gaseous RhCp(vtms), name: (cyclopentadienyl)(vinyltrimethylsilane)rhodium by G0W0@ωB97X-D3(BJ)//ωB97X-D3(BJ) (remark: not checked against measurements) → binding energy of the occupied level numbered 25 from the HOMO, degenerate sets counted once 23.4 eV, binding energy of the occupied level numbered 26 from the HOMO, degenerate sets counted once 26.9 eV
antiferrodistortive SrTiO3, substitutional Co on the Ti site (Co_Ti), net spin moment: 3 μB for charge 0, 4 μB for charge -1, metastable defect configuration for charge 0 by HSE06 (remark: depends on the cell's size; may include a distortion of the host itself; such barriers missed their lab check, and real ones can be far lower) → classical electron trapping barrier from configuration-coordinate potential energy curves, defect charge 0 before capture 0.49 eV
surface reaction Si3H8(ad) → SiH3SiH2SiH2(ad) + H(ad) on the Si termination of C54-TiSi2(111) in the presence of 15.4 preadsorbed F atoms per nm², 1.36 nm² surface supercell by harmonic transition-state theory on optB88-vdW//rev-vdW-DF2 (remark: the same calculation in rev-vdW-DF2 missed its lab check on clean surfaces' barriers; the layer has a lower arrangement that the search missed; the surface itself rearranges; counts from the reactant's rearranged layer; may include a further rebuilding of the surface) → log10(reaction probability per collision from the gas) at 300 °C, site blocking by the layer ignored -14.0
equilibrium [Fe(H2O)6]³⁺ + C6H6NO6³⁻ ⇌ [Fe(C6H6NO6)(H2O)2] + 4 H2O in aqueous solution, ligand, in any protonation state: nitrilotriacetate by ωB97M-V/SMD//B3LYP-D4 with 12 explicit outer waters (remark: this method missed its lab check; the method's mean absolute error on like measurements is 2.5 log units) → log₁₀ K_bind (25 °C) 23.9, standard reaction Gibbs energy at 25 °C -136.4 kJ mol⁻¹